Computed values

SnSb₄Se₇ [P2₁/m], In_Sn defect, 1 in 4 by r²SCAN+rVV10 -> substitution energy E_sub 0.3 eV
BaSr5Sn2Te8 [Amm2] by HSE06 hybrid DFT -> computed E_gap 1.4 eV
Y₃AuAl₃Si₂ [P31m], neutral Au_Y defect, 54-atom cell, from the pure elements by rev-vdW-DF2 (remark: doubtful: it includes the strain energy of another functional's geometry) -> formation energy 2.0 eV
Cu3Au-type VIr₃ (3 1 1), 3.4 Å film by r2SCAN meta-GGA -> surface energy per unit area 3.3 J/m²
Pt₂Ni₂Cu₅Al (1 0 0) [C2], 4.2 Å film by SevenNet-l3i5 (machine-learned potential) -> surface energy per unit area 1.5 J/m²
NbSeO₅ [P1] by r2SCAN meta-GGA -> lattice parameter along the a axis 5.228 Å, unit cell dimension b 5.700 Å, lattice constant c 7.404 Å
Sc5AuAl4 [P4/mmm], neutral Sc vacancy (site 3 of 3), 40-atom cell by r2SCAN meta-GGA -> average outward displacement of the defect's nearest neighbors -0.074 Å, maximum host-atom displacement 0.713 Å
MgRuRhSi [F4̄3m] by SevenNet-l3i5 (machine-learned potential) -> B0 188 GPa
SrPo [Fm-3m], (001) surface, 10.1 Å film by HISS+SOC -> computed E_gap 1.9 eV
cubic perovskite BaNbO₃ [Pm3̄m], W_Nb defect, 1 in 7 by r2SCAN meta-GGA (remark: doubtful) -> substitution energy E_sub 2.6 eV
GdAgCu₄ [F4̄3m], Mn_Cu defect, 1 in 16 by optPBE-vdW -> N(E) within ~0.4 eV of EF 0.530 states/eV per atom, degree of spin polarisation around EF -17.01 %, net spin magnetic moment per cell 31.78 μB, maximum site-projected spin moment 6.790 μB
V₂MoO₆ (1 0 1) [P4₂/mnm], 8.1 Å film by WC -> electron affinity 5.3 eV
LiNbO3-type zinc metagermanate [R3c], Na_Zn defect, 1 in 8 by r2SCAN meta-GGA (remark: doubtful: the moment doesn't fit the electron count, so bands are partly filled on this k-mesh) -> net spin magnetic moment per cell 0.838 μB, maximum site-projected spin moment 0.060 μB
ZrAuAl₂ [P4/mmm] by GGA-PBEsol -> N(E) within ~0.4 eV of EF 0.399 states/eV per atom
Cs₃VO₂S₂ [Imm2] by r2SCAN meta-GGA (remark: doubtful: it relaxed to a cell whose proportions differ from the given one's by over 8%) -> heat of formation -1.9 eV per atom
Y₅Sc₃ [P4mm], neutral Scᵢ defect, 32-atom cell, Sc-rich by PET-OMat-S (machine-learned potential) -> formation energy 1.5 eV
Ag2CdZn3Ga2S8 [P1] by HSE06 hybrid DFT -> computed widest DOS gap near the Fermi level EF 2.625 eV, computed occupied-unoccupied gap 2.625 eV
Y₂ZrSb₃ (1 0 0) [I4/mmm], 8.5 Å film by HSE06 hybrid DFT -> computed E_gap 0.0 eV
Mo2SSeTe2 [Cm], sheet, 3 layers by PET-MAD-S 1.6+D3(BJ) (machine-learned potential) -> energy of cleavage 0.5 J/m²
ZrTiPt₂Si₂ [R3m], neutral V_Pt defect (next to 4 Si, 1 Ti and 3 Zr), 24-atom cell, from the pure elements by GGA-PBEsol -> formation energy 2.6 eV
ScHf₃Zn₈ [P3m1], neutral Sc_Hf defect (next to 3 Hf, 1 Sc and 12 Zn), 36-atom cell, from the pure elements by SOGGA (remark: doubtful: it includes the strain energy of another functional's geometry) -> formation energy -0.3 eV
Ca2Pd2Al4SiGe [Amm2] by GGA-PBEsol -> average volume per atom 18 A^3/atom
Mg₅Pd [P4/mmm], neutral V_Mg defect (site 2 of 3), 24-atom cell, Pd-rich by r2SCAN meta-GGA -> formation energy 1.4 eV
Ti₄Ga₅Sn [P4/m] by HSE06 hybrid DFT -> N(E) within ~0.4 eV of EF 0.349 states/eV per atom